At the RPBE//r²SCAN+rVV10 level, the reaction Si2H6(g) → Si2H5* + H* (dissociative adsorption) at the two atoms of one dimer (bare Si and bare Si) on Si(001)-(2×1) with all other surface sites capped by Br (2.36 nm² cell) (remark: r2SCAN+rVV10 missed its lab check on barriers) shows an E_a (relative to the adsorbed state) of 0.20 eV, an apparent barrier referenced to separated reactants of 0.44 eV, a ΔE‡_rev of 1.86 eV and an energetic span δE, max(E_j − E_i) with state j after state i of 0.44 eV. At the optB88-vdW//r²SCAN+rVV10 level, the reaction MoOCl4 → MoOCl4* (with its Mo=O added across a bond of the surface's Si, which opens) on amorphous SiO2 with 4.1 Si-CH3 groups/nm² (1.45 nm² cell) (remark: r2SCAN+rVV10 missed its lab check on barriers; an unconfirmed saddle; may include the release of crowding strain; one patch of a glass that a learned potential made; the slab may have a lower form) shows an activation energy E_a referenced to the adsorbed state of 1.40 eV and a transition-state energy referenced to the reactants at infinite separation of 0.57 eV. According to rev-vdW-DF2//r²SCAN+rVV10, the reaction O-H* + SiMe3(NMe2) → O-SiMe3* + HNMe2 (SiMe3(NMe2) = (dimethylamino)trimethylsilane) on monoclinic HfO2(-111) hydroxylated to 2.3 OH/nm² at terminal sites and 2.3 OH/nm² at bridging sites (1.31 nm² cell) (remark: r2SCAN+rVV10 missed its lab check on barriers; the adsorbed and transition states count from slightly different forms of the surface; the reference surface relaxed to a lower form) has an activation energy E_a referenced to the adsorbed state of 0.79 eV. According to RPBE//r²SCAN+rVV10, the ligand transfer F* + Al(CH3)3 → CH3* + AlF(CH3)2, which hands CH3 to a top Si atom (originally bonded to 3 N and 1 F) on β-Si3N4(0001) with 6.0 F and 6.0 NH per nm² (1.50 nm² cell) (remark: r2SCAN+rVV10 missed its lab check on barriers; a higher saddle may lie on the way) has an activation energy E_a, referenced to the adsorbed state of 1.81 eV, an energy of the TS referenced to the separated reactants of 1.99 eV, an activation energy of the reverse reaction, measured from the adsorbed products of 2.03 eV and an overall barrier height with desorption, max(E_j − E_i) for state j after state i of 1.99 eV. According to rev-vdW-DF2//r²SCAN+rVV10, the reaction 2 As (top layer) → As2(g) + a dimer vacancy (desorption of a group V dimer) at the two atoms of one dimer (bare As and bare As) on clean Ge(001)-(2×1) capped with a single atomic layer of As (2.56 nm² cell) (remark: not checked against measurements; for the first to leave a perfect terrace; no saddle was found) has an energy barrier of 4.61 eV. At the ωB97M-V//r²SCAN+rVV10 level, the reaction H* + H* → H2(g) (recombinative desorption) at two neighbouring top atoms (C-H and C-H) on hydrogen-covered 4H-SiC(000-1) (0.98 nm² cell) (remark: r2SCAN+rVV10 missed its lab check on barriers; a spin crossing wasn't calculated) shows an energy barrier of 5.13 eV. According to r²SCAN+rVV10, the reaction RuO4 → RuO4* (between the inhibitors) at a full inhibitor layer of butanoic acid (bound by nPrCOOH → C4H7O2* + ½ H2; 6.1 per nm²) on Cu(111) (clean surface) (1.48 nm² cell) (remark: not checked against measurements; the adsorbed precursor is ionized, so this holds only at about one per cell; the inhibitors move aside, over an unknown barrier; the top may be a constrained point on the way into the layer) has an activation energy E_a referenced to the adsorbed state of 1.57 eV. At the RPBE//r²SCAN+rVV10 level, the reaction HfCp2Me2 → C12H15Hf* + H* (by C-H scission; HfCp2Me2 = bis(cyclopentadienyl)dimethylhafnium) on Pt(111) (clean surface) (1.07 nm² cell) (remark: r2SCAN+rVV10 missed its lab check on barriers; a lower, reacted state exists; its electronic state is in doubt) shows an activation energy E_a referenced to the adsorbed state of 0.51 eV. According to rev-vdW-DF2//r²SCAN+rVV10, the reaction O-H* + MoCl5 → O-MoCl4* + HCl at a full inhibitor layer of acetylacetone (enol) (bound by Hacac + OH* → C5H7O2* + H2O; 3.0 per nm²) on hydroxylated monoclinic ZrO2(-111), with 4.5 bridging OH per nm² (1.33 nm² cell) (remark: not checked against measurements; an unconfirmed saddle; the adsorbed precursor is ionized, so this holds only at about one per cell) has an activation energy E_a referenced to the adsorbed state of 2.00 eV. According to rev-vdW-DF2//r²SCAN+rVV10, the reaction OctPO3H2 → C8H18O3P* + H* (by O-H scission; OctPO3H2 = octylphosphonic acid) on amorphous Al2O3 with 7.2 OH per nm² (2.22 nm² cell) (remark: r2SCAN+rVV10 missed its lab check on barriers; includes a surface proton's move; one patch of a glass that a learned potential made; other bonds change too; the slab has a lower form) has an activation energy E_a referenced to the adsorbed state of 0.69 eV. According to rev-vdW-DF2//r²SCAN+rVV10, the reaction C4H7O* + H2O → butanal + OH* at a full inhibitor layer of butanal (bound by butanal → C4H7O* + ½ H2; 4.0 per nm²) on W(110) (clean surface) (1.48 nm² cell) (remark: r2SCAN+rVV10 missed its lab check on layers' densities and losses; a higher saddle may lie on the way) has an activation energy E_a referenced to the adsorbed state of 1.39 eV and a transition-state energy referenced to the reactants at infinite separation of 0.76 eV. At the ωB97M-V//r²SCAN+rVV10 with a CCSD(T) cluster correction level, the reaction SiH3* → SiH* + H2(g) (elimination from an adsorbed fragment; the group's H leaves with one of its own H atoms) at the two atoms of one dimer (Ge-SiH3 and Ge-H) on Si(001)-(2×1) with all other surface sites capped by H (2.36 nm² cell) (remark: not checked against measurements) shows an energy barrier of 2.33 eV. According to r²SCAN+rVV10, the reaction Ti-O + H2 → Ti-H + H-O of one molecule with one Ti-O bond in a-TiO2 (at the bond with the lowest transition state found) (remark: barely checked against measurements; a learned potential made the glass; probably about 0.2 eV too low, to judge by coupled cluster on molecules; the search is unsure in glasses with a metal; reducing the cations instead may be far more favourable; the attacked bond doesn't fully break; includes the molecule's move from another atom, where it may react more easily) has a transition-state energy above the molecule's lowest state beside the bond of 0.44 eV. According to r²SCAN+rVV10, the ligand transfer F* + TiCl4 → Cl* + TiFCl3, which hands Cl to a top Sn atom (originally bonded to 6 F) on (001) SnF4 (1.65 nm² cell) (remark: this method missed its lab check on barriers) has an activation energy E_a, referenced to the adsorbed state of 0.30 eV, an energy of the TS referenced to the separated reactants of -0.16 eV, an activation energy of the reverse reaction, measured from the adsorbed products of 0.95 eV and an overall barrier height with desorption, max(E_j − E_i) for state j after state i of 0.60 eV. At the ωB97M-V//r²SCAN+rVV10 level, the reaction Ru(dmbd)(CO)3 → Ru(dmbd)(CO)2* + CO (Ru(dmbd)(CO)3 = tricarbonyl(2,3-dimethylbutadiene)ruthenium) on amorphous Ta2O5 with 4.7 OH per nm² (1.27 nm² cell) (remark: r2SCAN+rVV10 missed its lab check on barriers; one patch of a glass that a learned potential made; other bonds change too; the slab has a lower form) shows an activation energy E_a referenced to the adsorbed state of 1.66 eV and a transition-state energy referenced to the reactants at infinite separation of 0.47 eV. At the rev-vdW-DF2//r²SCAN+rVV10 level, the reaction MoO2Cl2 → MoOCl* + O* + Cl* (in which further bonds part too) on bare TiSi2(001) in the C54 phase (1.57 nm² cell) (remark: r2SCAN+rVV10 missed its lab check on barriers; a lower path may exist; other bonds change too; the slab has a lower form) shows an activation energy E_a referenced to the adsorbed state of 0.30 eV and a transition-state energy referenced to the reactants at infinite separation of -4.89 eV. At the HSE06-D3(BJ)//r²SCAN+rVV10 level, the reaction S (adatom) + Si (top layer) → S (top layer) + Si (adatom) (an adatom's exchange into the top layer) on clean Si(001)-2×1 at an in-plane strain of +1.5% (2.44 nm² cell) (remark: not checked against measurements; a bare dimer is flat rather than buckled in some state; a higher saddle may lie on the way; a structure isn't fully relaxed; its electronic state is in doubt; on this stretched face a flat dimer may be lower; the path was followed in a higher electronic state) shows an energy barrier of 1.95 eV and a ΔE‡_rev of 0.65 eV. At the rev-vdW-DF2//r²SCAN+rVV10 level, the reaction NH2(g) + H* → NH3(g) (abstraction by a radical) at a surface Ga atom on H-covered GaN(0001) (H on three top atoms in four, 1.05 nm² cell) (remark: r2SCAN+rVV10 missed its lab check on barriers) shows an E_a (relative to the adsorbed state) of -0.01 eV, an apparent barrier referenced to separated reactants of -1.75 eV, a reverse reaction barrier relative to the adsorbed product state of 1.42 eV and an overall kinetic barrier for reaction and desorption (largest cumulative climb between any state and a later one) of 1.73 eV. At the rev-vdW-DF2//r²SCAN+rVV10 level, the ligand transfer O* + SO2Cl2 → O-SO2Cl* + Cl*, which hands Cl to a top Sn atom (originally bonded to 5 O) on adsorbate-free rutile-type SnO2(110) (1.29 nm² cell) (remark: not checked against measurements; a higher saddle may lie on the way; sensitive to the slab's thickness; the barrier may be largely the molecule's release from another site) shows an activation energy E_a, referenced to the adsorbed state of 0.98 eV, an energy of the TS referenced to the separated reactants of 0.09 eV, an activation barrier in the reverse direction of 2.08 eV and a highest overall barrier between any state and a later state on the energy profile of 0.98 eV. According to RPBE//r²SCAN+rVV10, the reaction PH2* → PH* + H* (decomposition of an adsorbed fragment; the group's H moves to a surface Ge atom that is two bonds from its site, and its P atom bonds to a surface Ge atom that is two bonds from its site) at the two atoms of one dimer (Ge-PH2 and Ge-H) on otherwise clean Ge(001)-2×1 with in-plane strain ε∥ = −1.5% (2.48 nm² cell) (remark: r2SCAN+rVV10 missed its lab check on barriers; a state with two lone dangling bonds may have a lower, spin-polarized form; its electronic state is in doubt; the path was followed in a higher electronic state) has an energy barrier of 1.36 eV and a ΔE‡_rev of 0.60 eV. According to r²SCAN+rVV10, the etch step *ReBr2 + *Br → ReBr3(g) (the Re is an adatom, and takes Br from the terrace) on Re(0001) + 1.0 Br nm⁻² (terrace) (1.05 nm² cell) (remark: not checked against measurements) has a ΔE‡ from an intermediate of 1.40 eV and a backward barrier from an intermediate of 0.28 eV.